{"compound": "InGa2P2Sb", "space_group": "P3m1, trigonal", "system": "neutral Sb vacancy (V_Sb), 24-site supercell", "method": "PBEsol", "DOS near E_F (about ±0.4 eV) [states/eV per atom]": 0.226}
{"compound": "cubic lutetium dihydride(110) surface", "system": "film thickness 5.3 Å", "method": "PBEsol", "work function φ [eV]": 2.36}
{"compound": "indium disilicate", "space_group": "C2/m, monoclinic", "method": "TPSS", "remark": "doubtful: it includes the strain energy of another functional's geometry", "enthalpy of formation [eV/atom]": -2.31}
{"compound": "FeCo7", "space_group": "P4/mmm, tetragonal", "method": "rSCAN", "DOS near E_F (about ±0.4 eV) [states/eV per atom]": 0.741, "electron spin polarization in an energy window around E_F [%]": -67.40, "highest spin moment of any atom [μ_B]": 2.840}
{"compound": "MgRuSn4", "space_group": "I4/mcm, tetragonal", "system": "Zn replacing Mg (Zn_Mg), site fraction 1/4", "method": "rVV10", "remark": "doubtful: it includes the strain energy of another functional's geometry", "ΔE_sub [eV]": 0.49}
{"compound": "Pb6S5Se", "space_group": "P-3m1, trigonal", "method": "HSE06@PBE", "theoretical smallest direct gap [eV]": 0.599}
{"compound": "CaAl2PbSi(11-20) surface", "space_group": "P3m1, trigonal", "system": "film thickness 8.7 Å", "method": "LDA", "CBM depth below vacuum [eV]": 3.68}
{"compound": "CoNiSi2(110) surface", "space_group": "Pmm2, orthorhombic", "system": "film thickness 6.6 Å", "method": "PBE", "surface energy [J/m2]": 1.25}
{"compound": "B2NP", "space_group": "R3m", "system": "(11-20) surface, 5.8 Å film", "method": "PBEsol", "CBM depth below vacuum [eV]": 4.28}
{"compound": "fcc cobalt(111) surface", "system": "film thickness 6.1 Å", "method": "MACE-MPA-0 (machine-learned potential)", "surface energy [J/m2]": 2.26, "observed": "Co (Fm-3m): mean surface energy = 2.282 J/m² (high temperature, near melting point)"}
{"compound": "zircon terbium vanadate", "method": "SCAN", "magnetic moment [μ_B/atom]": 1.00}
{"compound": "WMoSe3Te", "space_group": "P2/m", "method": "LDA", "theoretical band gap [eV]": 0.66}